Calculated properties

Q: What does MS-PBEl give for hexagonal WZrC2 (space group P-6, no. 174)?
A: The V/N is 12 Å³ per atom.

Task: estimate the PET-OMat-S (machine-learned potential) result for tetragonal CaGa3Al4 (space group P4/mmm, no. 123).
Answer: V/N 20 Å³ per atom

Q: What does optB88-vdW give for orthorhombic LaZnAl (space group Ima2, no. 46) (remark: doubtful: it includes the strain energy of another functional's geometry)?
A: The E_form is -0.4 eV per atom.

Q: What does EAM (force field) give for orthorhombic TiAu5 (space group Cmmm, no. 65)?
A: The minimum optical phonon frequency ω_min at the Γ point (imaginary modes negative) is 65.74 cm-1.

Q: What does hybrid DFT (HSE06) give for tetragonal TiAuIn2 (space group P4/mmm, no. 123)?
A: The K_0 is 108 GPa.

Task: estimate the DFT (PBEsol) result for chalcopyrite cadmium tin arsenide.
Answer: lattice parameter a 6.102 Å, length of lattice vector c 12.01 Å, crystal density 5.660 g cm⁻³ and mean nearest-neighbour distance 2.626 Å
When it is measured, a = 6.089, c = 11.925 Å (chalcopyrite, 298 K) and the density is 5.72 g/cm³ (chalcopyrite).

Q: What does r2SCAN+D3(BJ) give for monoclinic Y4BiP2Se (space group P2/m, no. 10) (remark: doubtful: it includes the strain energy of another functional's geometry)?
A: The E_form is -1.8 eV per atom.

Task: estimate the hybrid DFT (HSE06) result for tetragonal Ag2CdSiSe4 (space group I-42m, no. 121) (remark: without LO-TO splitting).
Answer: highest optical phonon frequency at Γ 418 cm-1

Task: estimate the rVV10 result for monoclinic Sn2Te2S (space group C2/m, no. 12).
Answer: calculated bandgap 0.0 eV

Q: What does hybrid DFT (HSE06) give for monoclinic barium metaniobate (BaNb2O6) (space group C2/m, no. 12)?
A: The E_form is -3.0 eV per atom.

Task: estimate the hybrid DFT (HSE06) result for monoclinic Ba3Ca3SeS5 (space group Cm, no. 8).
Answer: E_form -2.2 eV per atom

Q: What does DFT (PBEsol) give for Ti2MoZr6N3 (space group C2/m) (-3% uniaxial strain along [010])?
A: The D(E) averaged from about 0.4 eV below to about 0.4 eV above E_F is 0.718 states/eV per atom, the total energy per atom referenced to zero strain is 5.930 meV/atom and the tension-positive uniaxial stress is -3.833 GPa.

Q: What does DFT (PBEsol) give for trigonal NbW2RuN4 (space group P3m1, no. 156) (remark: without LO-TO splitting)?
A: The highest optical phonon frequency at Γ is 642 cm-1.

Q: What does DFT (r2SCAN) give for chalcopyrite copper indium telluride (under biaxial strain of -1.5% in the (110) plane)?
A: The total energy per atom referenced to zero strain is 3.940 meV/atom and the average in-plane normal stress (+ tensile, − compressive) is -1.400 GPa.

Q: What does MACE-MPA-0 (machine-learned potential) give for BaCuSn3 (space group I4mm) (-1% biaxial strain in the (100) plane) (remark: without LO-TO splitting)?
A: The highest optical phonon frequency at Γ is 170 cm-1.

Q: What does hybrid DFT (HSE06) give for cubic Nb6IrAl (space group Pm-3, no. 200)?
A: The D(E) averaged from about 0.2 eV below to about 0.2 eV above E_F is 0.668 states/eV per atom, the G_VRH is 101.4 GPa, the isotropic Young's modulus in the Voigt–Reuss–Hill (VRH) scheme is 261.9 GPa, the stiffness matrix element C11 is 399.2 GPa, the stiffness matrix element C12 is 114.6 GPa and the stiffness matrix element C44 is 80.59 GPa.

Task: estimate the DFT (LDA) result for In8Bi7P (space group F-43m) (remark: doubtful: it includes the strain energy of another functional's geometry).
Answer: E_form 0.0 eV per atom

Task: estimate the DFT (PBEsol) result for ZnAg3Zr4Bi4 (space group I4mm) (on the lattice of Mg3ZnZr4Bi4).
Answer: D(E) averaged from about 0.4 eV below to about 0.4 eV above E_F 0.785 states/eV per atom

Q: What does DFT (PBEsol) give for rhombohedral PtPbF6 (space group R-3, no. 148)?
A: The conduction-band effective mass is 1.10 m₀.

Task: estimate the r2SCAN+rVV10 result for rhombohedral Na2RuI6 (space group R-3, no. 148).
Answer: V/N 35 Å³ per atom

Q: What does vdW-DF give for tetragonal MnGaGe (space group P4/nmm, no. 129) (uniaxial strain ∥ [100]: -2.4%)?
A: The V/N is 17 Å³ per atom.

Task: estimate the r2SCAN+rVV10 result for tetragonal ordered Fe2Sb0.25As0.75 (space group I4mm, no. 107).
Answer: magnetic moment 1.8 μB/atom

Task: estimate the HSEsol result for PdAl (space group P213).
Answer: minimum optical phonon frequency ω_min at the Γ point (imaginary modes negative) 132.8 cm-1

Q: What does MACE-MPA-0 (machine-learned potential) give for rhombohedral ordered Cs0.5K1.5Pb2O3 (space group R3, no. 146)?
A: The G_VRH is 10.60 GPa, the isotropic Young's modulus in the Voigt–Reuss–Hill (VRH) scheme is 26.29 GPa, the highest Γ-point phonon frequency of the simulation cell is 550.1 cm-1, the ΔE_mix vs. I213 K2Pb2O3 and I213 Cs2Pb2O3 is 7.896 meV/atom, the Poisson's ratio (Hill) is 0.240 and the polycrystalline longitudinal sound velocity is 2.351 km/s.

Q: What does HSE06+D3(BJ) give for monoclinic HfSnSSe3 (space group Cm, no. 8)?
A: The E_form is -1.1 eV per atom.

Task: estimate the DD-r2SCANH result for rhombohedral ordered Cd0.4Zn0.6S0.4Te0.6 (space group R3m, no. 160) (P = 0.5 GPa).
Answer: calculated bandgap 1.2 eV

Q: What does SG4 give for orthorhombic Rb3AuBr2 (space group Immm, no. 71)?
A: The V/N is 42 Å³ per atom.

Task: estimate the PET-OMat-S (machine-learned potential) result for tetragonal WRu2Ge (space group P4/mmm, no. 123).
Answer: minimum optical phonon frequency ω_min at the Γ point (imaginary modes negative) 112.5 cm-1

Q: What does HSE03 give for AlCo3Ge2 (space group P6/mmm)?
A: The calculated bandgap is 0.0 eV.

Q: What does DFT (PBEsol) give for MgPdGa (space group P-6m2)?
A: The directionally averaged resistivity–mean free path product is 12.10 10⁻¹⁶ Ω m², the ρ_0λ within the basal plane is 10.13 10⁻¹⁶ Ω m², the ρλ along the c-axis is 19.79 10⁻¹⁶ Ω m², the Poisson's ratio (Hill) is 0.312, the polycrystalline longitudinal sound velocity is 4.788 km/s and the S-wave velocity of the polycrystalline material is 2.505 km/s.

Q: What does r2SCAN+rVV10 give for tetragonal MgNiIn (space group I4mm, no. 107)?
A: The D(E) averaged from about 0.2 eV below to about 0.2 eV above E_F is 0.376 states/eV per atom and the mean Fermi speed is 6.537 10⁵ m/s.

Task: estimate the DFT (LDA) result for tetragonal Sr3PbO4 (space group I4mm, no. 107).
Answer: E_form -2.6 eV per atom